Simulation summary

Ga3Se2S [P3m1], at 2 GPa by HSE06+D3 => theoretical smallest direct gap 1.944 eV
C5H8NO3PS [P21/c] by DD-r²SCANH => theoretical smallest direct gap 5.426 eV
triclinic ordered Cd0.5Hg0.5Te0.75S0.25 [P1], uniaxial strain ∥ [001]: -3% by HSE06 => theoretical smallest direct gap 0.677 eV, total energy per atom referenced to zero strain 2.360 meV per atom, σ_uniaxial (tensile > 0) -0.733 GPa
monoclinic C2H6Cl2SO [P21] by r²SCAN+D3(BJ) => theoretical smallest direct gap 2.781 eV
monoclinic ordered Cu2Zn0.5Hg0.5GeSSe3 [Cm], (001) in-plane biaxial strain of -1.5% by r2SCAN (remark: doubtful: the gap is so narrow that the bands may be crossed or inverted) => theoretical smallest direct gap 0.114 eV
monoclinic Hg2PdK2Cl8 [C2/m] by PBEsol => theoretical smallest direct gap 1.748 eV
orthorhombic MgCuRbS2 [Cmme] by DD-r²SCANH => theoretical smallest direct gap 4.135 eV
MgCd5Se6 [C222] by TASK => theoretical smallest direct gap 2.351 eV